Q: What does hybrid DFT (HSE06) give for orthorhombic K₂TiO₃ (potassium metatitanate) (Cmcm)?
A: The electronic permittivity is 2.96, the lowest optical vibration at Γ is 46 cm⁻¹ and the highest vibration at Γ, with the longitudinal shift is 876 cm⁻¹.

Q: What does DFT (r2SCAN) give for rhombohedral TbCu₃S₃ (terbium copper sulfide) (R3̄)?
A: The electronic permittivity is 8.94, the lowest optical vibration at Γ is 73 cm⁻¹, the highest vibration at Γ, with the longitudinal shift is 332 cm⁻¹ and the mean frequency of the polar vibrations is 163 cm⁻¹.

Q: What does HSE06, on the structure from r2SCAN+U give for monoclinic Li₂Al₂CrSbO₈ (Cm)?
A: The electronic permittivity is 3.45.

Q: What does HSE06, on the structure from r2SCAN+U give for tetragonal CrTaO₄ (chromium tantalate) (I4₁md)?
A: The electronic permittivity is 4.94.

Task: estimate the HSE06, on the structure from r2SCAN+U result for orthorhombic Ba₂La₄CuPtO₁₀ (Cmmm).
Answer: electronic permittivity 4.65

Q: What does hybrid DFT (HSE06) give for Pr2O2Te (I4/mmm)?
A: The electronic permittivity is 6.03, the lowest optical vibration at Γ is 67 cm⁻¹ and the highest vibration at Γ, with the longitudinal shift is 541 cm⁻¹.

Q: What does hybrid DFT (HSE06) give for M'-YTaO4 (P2/c)?
A: The electronic permittivity is 4.07, the lowest optical vibration at Γ is 116 cm⁻¹ and the highest vibration at Γ, with the longitudinal shift is 843 cm⁻¹.

Task: estimate the DFT (r2SCAN) result for trigonal GaGeO₃ (P3̄1m).
Answer: electronic permittivity 3.71, lowest optical vibration at Γ 144 cm⁻¹, highest vibration at Γ, with the longitudinal shift 797 cm⁻¹ and mean frequency of the polar vibrations 302 cm⁻¹

Task: estimate the DFT (r2SCAN) result for orthorhombic Y2TiO5 (Pnma).
Answer: electronic permittivity 4.14

Task: estimate the DFT (r2SCAN) result for monoclinic ordered In₀.₂₅Al₀.₇₅N (Cm).
Answer: electronic permittivity 4.81, lowest optical vibration at Γ 139 cm⁻¹, highest vibration at Γ, with the longitudinal shift 851 cm⁻¹ and mean frequency of the polar vibrations 562 cm⁻¹

Task: estimate the hybrid DFT (HSE06) result for triclinic Ca₃Mg₅Si₈O₂₄ (P1).
Answer: electronic permittivity 2.74, lowest optical vibration at Γ 82 cm⁻¹ and highest vibration at Γ, with the longitudinal shift 1140 cm⁻¹

Q: What does HSE06, on the structure from r2SCAN+U give for rhombohedral CdNi₂TeO₆ (R3)?
A: The electronic permittivity is 4.22.